With HSE06, we obtain for SiAs₄Se₈ [C222, #21] a calculated minimum direct energy gap of 2.35 eV.
With r2SCAN+rVV10, we obtain for CuHg₂GaS₄ [I-4, #82] a magnetic moment per atom of 0.00 Bohr magnetons per atom.